r2SCAN+rVV10 predicts that orthorhombic PbSnS2 (space group Amm2, No. 38) has a density ρ of 6.524 g/cc, a mean NN distance of 2.636 angstrom, a lattice parameter a of 4.151 angstrom, a cell parameter along the b axis of 4.105 angstrom, a unit-cell parameter c of 11.65 angstrom and a mean first-shell distance at the S site of 2.828 angstrom. Experiment gives PbSnS2 (teallite, Pnma) a density of 6.5 g/cm³ (298 K, X-ray cell volume).

hybrid DFT (HSE06) predicts that orthorhombic CaSe2 (space group Pnnm, No. 58) has a density ρ of 3.739 g/cc, a mean NN distance of 2.567 angstrom, a lattice parameter a of 5.524 angstrom, a cell parameter along the b axis of 7.075 angstrom, a unit-cell parameter c of 4.500 angstrom and an average Ca-site bond length (6 nearest neighbors) of 2.980 angstrom.

hybrid DFT (HSE06) predicts that rhombohedral Cd4Hg3S6Se (space group R3m, No. 160) has a density ρ of 5.980 g/cc, a mean NN distance of 2.564 angstrom, a lattice parameter a of 4.202 angstrom, a unit-cell parameter c of 72.06 angstrom and an average Hg-site bond length (4 nearest neighbors) of 2.578 angstrom.

DFT (PBEsol) gives cubic PuRu2 (space group Fd-3m, No. 227) a density ρ of 14.66 g/cc, a mean NN distance of 2.765 angstrom, a lattice parameter a of 7.395 angstrom and an average Ru-site bond length (6 nearest neighbors) of 2.615 angstrom. As measured, it has a density of 14.06 g/cm³ (Cu2Mg type, Pu-rich, X-ray density) and a = 7.474 Å (C15 Cu2Mg type).

DFT (PBEsol) gives tetragonal Nb3WFe2 (space group P4/mmm, No. 123) a density ρ of 10.68 g/cc, a mean NN distance of 2.671 angstrom, a lattice parameter a of 3.120 angstrom, a unit-cell parameter c of 9.168 angstrom and an average Nb-site bond length (14 nearest neighbors) of 2.862 angstrom.

DFT (PBEsol) gives NbCo6Ti5 (space group Cmmm) a density ρ of 7.335 g/cc, a mean NN distance of 2.535 angstrom, a lattice parameter a of 4.169 angstrom, a cell parameter along the b axis of 12.54 angstrom, a unit-cell parameter c of 5.942 angstrom and a mean first-shell distance at the Ti site of 2.647 angstrom.

r2SCAN+rVV10 gives trigonal Mo3Sn2S3Se7 (space group P3m1, No. 156) a density ρ of 5.915 g/cc, a mean NN distance of 2.556 angstrom, a lattice parameter a of 3.542 angstrom, a unit-cell parameter c of 30.34 angstrom and an average Mo-site bond length (6 nearest neighbors) of 2.524 angstrom.

DFT (r2SCAN) predicts that orthorhombic GeZrF6 (space group Cmme, No. 67) has a density ρ of 4.256 g/cc, a mean NN distance of 2.084 angstrom, a lattice parameter a of 7.259 angstrom, a cell parameter along the b axis of 11.04 angstrom, a unit-cell parameter c of 5.411 angstrom and an average Ge-site bond length (6 nearest neighbors) of 2.357 angstrom.

hybrid DFT (HSE06) gives Rb2SCl4 (space group I4/mmm) a density ρ of 2.420 g/cc, a mean NN distance of 2.647 angstrom, a lattice parameter a of 7.302 angstrom, a unit-cell parameter c of 8.873 angstrom and a mean first-shell distance at the Cl site of 2.341 angstrom.

hybrid DFT (HSE06) predicts that Rb2SnPbAsBi (space group Cm) has a density ρ of 5.634 g/cc, a mean NN distance of 3.121 angstrom, a lattice parameter a of 15.38 angstrom, a cell parameter along the b axis of 8.864 angstrom, a unit-cell parameter c of 13.51 angstrom and an interaxial angle β in the conventional cell of 90.01 °.

hybrid DFT (HSE06) gives tetragonal Cs2NaInClF5 (space group I4mm, No. 107) a density ρ of 4.329 g/cc, a mean NN distance of 2.390 angstrom, a lattice parameter a of 6.541 angstrom, a unit-cell parameter c of 9.575 angstrom and an average In-site bond length (5 nearest neighbors) of 2.103 angstrom.

DFT (r2SCAN) predicts that Pb3Ge2SSe4 (space group R3m) has a density ρ of 7.020 g/cc, a mean NN distance of 2.840 angstrom, a lattice parameter a of 4.156 angstrom, a unit-cell parameter c of 52.89 angstrom and an average Ge-site bond length (6 nearest neighbors) of 2.864 angstrom.